First-principles data

Crystal  Functional  Remark  Length of the breaking C-H bond in the transition state [angstrom]  Transition-state imaginary-mode wavenumber with immobile slab atoms, sign dropped [cm⁻¹]  net Bader charge of the adsorbate at the transition state [e]  ΔZPE‡ (forward) [eV]
reaction (Cp)* → cyclo[CCHCHCHCH]* + H* on Ru/Si-terminated CsCl-type RuSi(110)  rev-vdW-DF2  the barrier may be too low, as DFT didn't follow the whole path  1.70  691  -0.60  -0.17